DFT results

Task: estimate the SCAN result for NaBaAgSnTe2S2 (C2) (remark: doubtful: it includes the strain energy of another functional's geometry).
Answer: NaBaAgSnS4–NaBaAgSnTe4 mixing energy (I-4 endmembers as reference) 14.67 meV atom⁻¹

Q: What does PBEsol give for AgCoPd2As2 (P-4m2)?
A: The DOS within ~0.2 eV of EF is 0.679 states/eV per atom, the spin polarization around the Fermi energy is 3.39 % and the maximum atom-resolved spin moment is 0.919 μB.

Q: What does vdW-DF give for LaInS2 (R-3m) (using the LaAuS2 cell parameters)?
A: The calculated E_gap is 0.00 eV.

Task: estimate the r2SCAN0 result for Si (P2_1/m) (at 2 GPa).
Answer: calculated E_gap 1.56 eV
In the lab, Si (cubic, Fd-3m) at ambient pressure shows a band gap of 1.11 eV.

Task: estimate the GAM result for ZrMnCoGe (F-43m) (remark: without LO-TO splitting).
Answer: highest Γ-point phonon frequency 270 cm⁻¹

Task: estimate the PBEsol+DMFT result for Co3GaAl2 (P4/mmm).
Answer: max. long-lived d moment (PM state) 0.171 μB, largest instantaneous d-shell magnetic moment 1.344 μB and QP mass enhancement 1.419

Q: What does HSE06 give for B2PAs (Pmc2_1) (biaxial ε∥ = +2.4%, (001) plane)?
A: The lowest zone-centre optic mode frequency (negative when imaginary) is 145.8 cm⁻¹.

Task: estimate the HSE06 result for Al2NP (P3m1) (+1% biaxial strain in (0001), no Poisson relaxation).
Answer: calculated min. direct gap 0.722 eV

Task: estimate the LC-ωPBE result for Ba2ScFeO6 (Fm-3m) (remark: not the ground state).
Answer: total magnetic moment per atom 0.30 Bohr magnetons per atom

Q: What does HSE06 give for MgCd2Zn2Se5 (I-4m2) (using the MgHg2Zn2Se5 cell parameters)?
A: The calculated min. direct gap is 1.998 eV.

Q: What does vdW-DF-cx give for Heusler Cu2ZnAl?
A: The DOS within ~0.2 eV of EF is 0.172 states/eV per atom and the average electron speed at the Fermi level is 14.16 10⁵ m/s.

Task: estimate the LDA result for Ba2OS (R-3m) (remark: without LO-TO splitting).
Answer: highest Γ-point phonon frequency 301 cm⁻¹

Task: estimate the PET-OMat-S+D3(BJ) (machine-learned potential) result for As2S3 (Pnma) (remark: without LO-TO splitting).
Answer: highest Γ-point phonon frequency 387 cm⁻¹

Q: What does PBEsol give for NaCaLuH6 (P-6) (-1% biaxial strain in the (0001) plane)?
A: The E_strained − E_unstrained is 0.764 meV atom⁻¹ and the mean in-plane normal stress in the tension-positive convention is -1.181 GPa.

Q: What does HSE06 give for SrCu2SiSe4 (I-42m) (using the CaCu2SiSe4 cell parameters)?
A: The calculated E_gap is 2.34 eV.

Q: What does HISS+SOC give for AuInTe2 (I-42d) (remark: doubtful: the gap is so narrow that the bands may be crossed or inverted)?
A: The calculated min. direct gap is 0.059 eV.

Q: What does r2SCAN give for YPdAs (F-43m) (using the YPdSb cell parameters) (remark: without LO-TO splitting)?
A: The highest Γ-point phonon frequency is 148 cm⁻¹.

Q: What does PBEsol give for V2Ta3 (R-3m)?
A: The lowest zone-centre optic mode frequency (negative when imaginary) is 117.0 cm⁻¹, the phonon contribution to the basal-plane electrical resistivity at 300 K is 29.95 μΩ·cm, the phonon contribution to the c-axis resistivity at 300 K is 25.39 μΩ·cm, the e-ph coupling constant is 0.981 and the electron MFP at 300 K is 2.252 nm.

Task: estimate the r2SCAN+D4 result for BaSrZnO2Br2 (Cm) (remark: doubtful).
Answer: directional harmonic mean hole mass ⟨1/mh*⟩⁻¹ 2.271 mₑ

Task: estimate the PET-OMAD-S (machine-learned potential) result for ordered AgTe0.5S1.5 (Cc).
Answer: formation energy per atom -0.03 eV per atom

Task: estimate the HSE06 result for In4Ga2P3As3 (P3m1) (at 4 GPa).
Answer: lowest zone-centre optic mode frequency (negative when imaginary) 31.69 cm⁻¹

Task: estimate the PBEsol result for SnPb3Ge4 (P3m1).
Answer: bulk modulus B 43 GPa

Task: estimate the r2SCAN result for V3In (Cmmm).
Answer: formation energy per atom 0.14 eV per atom

Task: estimate the PBEsol result for Pb2CdSn3Te6 (C2/m) (remark: without LO-TO splitting).
Answer: highest Γ-point phonon frequency 116 cm⁻¹

Q: What does r2SCAN give for CaCuSb (P4/nmm)?
A: The calculated E_gap is 0.00 eV.

Task: estimate the HISS result for Nb2W3Mo4 (P-3m1).
Answer: calculated E_gap 0.00 eV

Q: What does PBEsol give for Hf3SiO8 (P-43m) (remark: without LO-TO splitting)?
A: The highest Γ-point phonon frequency is 814 cm⁻¹.

Q: What does HSE06 give for CeFeGe3 (I4mm)?
A: The DOS within ~0.2 eV of EF is 0.353 states/eV per atom.

Task: estimate the r2SCAN result for Cu2Ge2STe3 (R3m).
Answer: calculated density 6.654 g/cm3, nearest-neighbor distance averaged over all atoms 2.732 Å, lattice constant a 3.907 Å, c 38.91 Å and mean first-shell distance ⟨R⟩ for the Cu site 2.693 Å

Q: What does PBEsol give for Cs3AgTe (P6_3/m) (uniaxial [0001] strain of -1%) (remark: doubtful)?
A: The DOS within ~0.2 eV of EF is 0.362 states/eV per atom.

Q: What does r2SCAN give for LiPd2Ni9 (P-3m1)?
A: The total magnetic moment per atom is 0.57 Bohr magnetons per atom.

Task: estimate the HSE06 result for HgPbS2 (P-4m2) (remark: without LO-TO splitting).
Answer: highest Γ-point phonon frequency 256 cm⁻¹